Simulation summary

In the lab, AlP (F-43m) shows a smallest direct gap of 3.6 eV (298 K) and a density of 2.36 g/cm³ (sphalerite, X-ray density). When zinc-blende AlP is calculated with HSE06+D3, the calculated minimum direct energy gap is 4.45 eV, the crystallographic density Dx is 2.42 g/cm³ and the energy above the lowest-energy combination of other phases is -483 meV per atom.
We ran HSE06 on SrB2O4 [C2] and found that its calculated minimum direct energy gap is 6.87 eV.